{"compound": "ScUS3", "space_group": "Cmcm", "method": "r2SCAN meta-GGA", "elastic constant (C44) [GPa]": 35.8, "elastic constant (C55) [GPa]": 49.3, "elastic constant (C66) [GPa]": 61.9}
{"compound": "La4GaAl3", "space_group": "Pmm2", "method": "r2SCAN meta-GGA", "elastic constant (C44) [GPa]": 15.3, "elastic constant (C55) [GPa]": 2.2, "elastic constant (C66) [GPa]": 48.1}
{"compound": "Ta2Se3", "space_group": "C2/m", "method": "r2SCAN meta-GGA", "elastic constant (C46) [GPa]": -33.8}
{"compound": "FeCoNi3", "space_group": "Cmcm", "method": "r2SCAN meta-GGA", "elastic constant (C11) [GPa]": 313, "elastic constant (C12) [GPa]": 163, "elastic constant (C13) [GPa]": 163, "elastic constant (C22) [GPa]": 277, "elastic constant (C23) [GPa]": 198, "elastic constant (C33) [GPa]": 274}
{"compound": "SrCaZn2Si2", "space_group": "P-3m1", "method": "r2SCAN meta-GGA", "elastic constant (C11) [GPa]": 151, "elastic constant (C12) [GPa]": 22.1, "elastic constant (C13) [GPa]": 30.5, "elastic constant (C33) [GPa]": 73.4, "elastic constant (C44) [GPa]": 40.3, "elastic constant (C14) [GPa]": 3.5}
{"compound": "BiInS", "space_group": "Pnma", "method": "r2SCAN+rVV10", "elastic constant (C11) [GPa]": 58.7, "elastic constant (C12) [GPa]": 21.4, "elastic constant (C13) [GPa]": 22.1, "elastic constant (C22) [GPa]": 78.9, "elastic constant (C23) [GPa]": 25.9, "elastic constant (C33) [GPa]": 30.8}
{"compound": "TiPt3Al2", "space_group": "Pmmm", "method": "r2SCAN meta-GGA", "elastic constant (C11) [GPa]": 256, "elastic constant (C12) [GPa]": 143, "elastic constant (C13) [GPa]": 187, "elastic constant (C22) [GPa]": 375, "elastic constant (C23) [GPa]": 124, "elastic constant (C33) [GPa]": 301}
{"compound": "Li4FeRuO6", "space_group": "C2", "method": "r2SCAN+U", "elastic constant (C44) [GPa]": 50.8, "elastic constant (C55) [GPa]": 53.9, "elastic constant (C66) [GPa]": 85.1, "elastic constant (C15) [GPa]": 21.8, "elastic constant (C25) [GPa]": -15.8, "elastic constant (C35) [GPa]": 1.5}
{"compound": "LaTa2Ru2", "space_group": "I4/mmm", "method": "r2SCAN meta-GGA", "elastic constant (C11) [GPa]": 214, "elastic constant (C12) [GPa]": 140, "elastic constant (C13) [GPa]": 111, "elastic constant (C33) [GPa]": 165, "elastic constant (C44) [GPa]": 23.0, "elastic constant (C66) [GPa]": 61.4}
{"compound": "Cs4In2S5", "space_group": "P-1", "method": "r2SCAN+rVV10", "elastic constant (C45) [GPa]": 0.6, "elastic constant (C46) [GPa]": 0.8, "elastic constant (C56) [GPa]": 0.2}
{"compound": "Nb2Ru3Pd3", "space_group": "Pmmm", "method": "r2SCAN meta-GGA", "elastic constant (C44) [GPa]": 170, "elastic constant (C55) [GPa]": 169, "elastic constant (C66) [GPa]": 162}
{"compound": "KTlBr4", "space_group": "Pnna", "method": "r2SCAN+rVV10", "elastic constant (C11) [GPa]": 25.9, "elastic constant (C12) [GPa]": 9.8, "elastic constant (C13) [GPa]": 10.1, "elastic constant (C22) [GPa]": 20.3, "elastic constant (C23) [GPa]": 9.0, "elastic constant (C33) [GPa]": 23.5}
{"compound": "KTiPSe5", "space_group": "C2/m", "method": "r2SCAN+rVV10", "elastic constant (C44) [GPa]": 6.3, "elastic constant (C55) [GPa]": 6.9, "elastic constant (C66) [GPa]": 3.8, "elastic constant (C15) [GPa]": 1.9, "elastic constant (C25) [GPa]": -0.6, "elastic constant (C35) [GPa]": -1.8}
{"compound": "BaSrCuGeSi2", "space_group": "Fmmm", "method": "r2SCAN meta-GGA", "elastic constant (C44) [GPa]": 32.2, "elastic constant (C55) [GPa]": 56.7, "elastic constant (C66) [GPa]": 40.4}
{"compound": "MgPt5As", "space_group": "P4/mmm", "method": "r2SCAN meta-GGA", "elastic constant (C11) [GPa]": 290, "elastic constant (C12) [GPa]": 179, "elastic constant (C13) [GPa]": 151, "elastic constant (C33) [GPa]": 284, "elastic constant (C44) [GPa]": 79.6, "elastic constant (C66) [GPa]": 114}
{"compound": "Sr2Ca2IrO6", "space_group": "C2", "method": "r2SCAN meta-GGA", "elastic constant (C44) [GPa]": 43.4, "elastic constant (C55) [GPa]": 57.8, "elastic constant (C66) [GPa]": 56.7, "elastic constant (C15) [GPa]": 31.4, "elastic constant (C25) [GPa]": -15.5, "elastic constant (C35) [GPa]": 20.9}